crystal  case  method  remark  thermochemical reaction threshold ΔE(0 K) [eV]
gas-phase DEA reaction TaOCl3 + e⁻ → TaOCl2⁻ + Cl  -  ωB97M-V//ωB97X-D3(BJ)  not checked against measurements  2.88
electron-attachment-induced cleavage of vapor-phase SiHClI2 into neutral SiClI2 and the atomic hydrogen anion  -  r²SCAN-D4//ωB97X-D3(BJ)  not checked against measurements  2.74
the gas-phase dissociative ionization e⁻ + RuCpCl(CO)2 → RuCp(CO)2⁺ + Cl + 2 e⁻  -  B2GP-PLYP-D3(BJ)//ωB97X-D3(BJ)  not checked against measurements  10.23
the gas-phase dissociative electron attachment e⁻ + SnMe2(CF3) → SnMe(CF3) + CH3⁻  -  PBE0-D3(BJ)//ωB97X-D3(BJ)  not checked against measurements  1.71
the gas-phase dissociative electron attachment e⁻ + MoCl4(OH) → MoCl4⁻ + OH  -  ωB97M-V//ωB97X-D3(BJ)  not checked against measurements  -0.53
e + MnI(CO)3 → CO + MnI(CO)2+ + 2e (dissociative ionization, gas phase)  -  r²SCAN-D4//ωB97X-D3(BJ)  not checked against measurements; a ground state's spin is unsure  9.07
gas-phase dissociative ionization e⁻ + Ir(EtCp)(CO) → Ir(CO) + EtCp⁺ + 2 e⁻  -  B2GP-PLYP-D3(BJ)//ωB97X-D3(BJ)  not checked against measurements; a ground state's spin is unsure  11.13
gas-phase ion-pair formation e⁻ + SeMe(SH) → SeMe⁺ + SH⁻ + e⁻  -  ωB97M-V//ωB97X-D3(BJ)  not checked against measurements  8.95
the gas-phase ion-pair formation e⁻ + PCl2(NHMe) → PCl2⁻ + NHMe⁺ (rearranged) + e⁻  -  ωB97M-V//ωB97X-D3(BJ)  not checked against measurements  7.68
gas-phase ion-pair formation e⁻ + Sb(NMe2)2 → Sb(NMe2)⁺ + NMe2⁻ + e⁻  -  PBE0-D3(BJ)//ωB97X-D3(BJ)  not checked against measurements  8.44
the gas-phase dissociative electron attachment e⁻ + 1,3-C4F6 → CF2CFCFCF + F⁻  parent molecule: hexafluoro-1,3-butadiene  r²SCAN-D4//ωB97X-D3(BJ)  not checked against measurements  2.08
gas-phase dissociative electron attachment e⁻ + GaCl2(StBu) → GaCl2⁻ + StBu  -  ωB97M-V//ωB97X-D3(BJ)  not checked against measurements  0.22
e + Fe(C4H6)(CO)2 → CO + Fe(C4H6)(CO)+ + 2e (dissociative ionization, gas phase)  ligand: butadiene  r²SCAN-D4//ωB97X-D3(BJ)  not checked against measurements; a ground state's spin is unsure  8.48
gas-phase dipolar dissociation e⁻ + Mo(C6H6)(CO)2 → Mo(CO)2⁻ + C6H6⁺ + e⁻  -  ωB97M-V//ωB97X-D3(BJ)  not checked against measurements  10.95
the gas-phase dissociative ionization e⁻ + WH2Cl → WHCl⁺ + H + 2 e⁻  -  PBE0-D3(BJ)//ωB97X-D3(BJ)  not checked against measurements  11.07
gas-phase dissociative electron attachment e⁻ + Si(OH)(OtBu)2 → Si(OH)(OtBu) + OtBu⁻  -  ωB97M-V//ωB97X-D3(BJ)  not checked against measurements  0.99
gas-phase dissociative electron attachment e⁻ + SiMe2(SH) → SiMe(SH) + CH3⁻  -  ωB97M-V//ωB97X-D3(BJ)  not checked against measurements  2.06
dissociative electron attachment to gas-phase TiI yielding I⁻ and Ti  -  B2GP-PLYP-D3(BJ)//ωB97X-D3(BJ)  not checked against measurements; a ground state's spin is unsure  0.01
gas-phase ion-pair formation e⁻ + InMeBr → InBr⁺ + CH3⁻ + e⁻  -  B2GP-PLYP-D3(BJ)//ωB97X-D3(BJ)  not checked against measurements  9.79
electron-attachment-induced cleavage of vapor-phase PO2H into neutral P(O)H and the atomic oxygen anion  -  ωB97M-V//ωB97X-D3(BJ)  not checked against measurements  4.25
the gas-phase dissociative ionization e⁻ + HfF2 → HfF + F⁺ + 2 e⁻  -  r²SCAN-D4//ωB97X-D3(BJ)  not checked against measurements; the spin-orbit correction may lower a closed shell slightly too much  24.38
CN⁺ + C2H + 2e⁻ fragmentation channel of gas-phase HC3N under electron impact  parent molecule: cyanoacetylene  r²SCAN-D4//ωB97X-D3(BJ)  -  20.47
the gas-phase dissociative ionization e⁻ + NH3 → NH2 + H⁺ + 2 e⁻  -  ωB97M-V//ωB97X-D3(BJ)  -  17.99
gas-phase ion-pair dissociation e⁻ + CH2SH → HSCH⁺ + H⁻ + e⁻  parent molecule: sulfanylmethyl radical  r²SCAN-D4//ωB97X-D3(BJ)  not checked against measurements  11.70
reaction Zn(NCO)(g) + e⁻ → Zn⁺(g) + NCO⁻(g) + e⁻  -  ωB97M-V//ωB97X-D3(BJ)  not checked against measurements  7.83
dissociative electron capture by IrF2(NH2) in the gas phase giving IrF2 + NH2⁻  -  PBE0-D3(BJ)//ωB97X-D3(BJ)  not checked against measurements  2.10
the gas-phase dissociative electron attachment e⁻ + InHMeCl → InHCl⁻ + CH3  -  B2GP-PLYP-D3(BJ)//ωB97X-D3(BJ)  not checked against measurements  0.46
ion-pair production in the gas phase (e + TeH(NCO) → TeH⁺ + NCO⁻ + e)  -  ωB97M-V//ωB97X-D3(BJ)  not checked against measurements  7.94
the gas-phase dissociative ionization e⁻ + SnMe3(iPr) → SnMe2(iPr) + CH3⁺ + 2 e⁻  -  ωB97M-V//ωB97X-D3(BJ)  not checked against measurements  12.72
formation of the CH3CCH2⁺/F⁻ ion pair in electron collisions with free CH3CF=CH2 molecules  parent molecule: 2-fluoropropene  PBE0-D3(BJ)//ωB97X-D3(BJ)  not checked against measurements  9.52
In(NH2)2⁻ + NH2 channel of dissociative attachment to In(NH2)3 in the gas phase  -  B2GP-PLYP-D3(BJ)//ωB97X-D3(BJ)  not checked against measurements  1.18
gas-phase dissociative electron attachment e⁻ + CoCl2(NCMe) → CoCl(NCMe) + Cl⁻  NCMe: acetonitrile  PBE0-D3(BJ)//ωB97X-D3(BJ)  not checked against measurements  0.01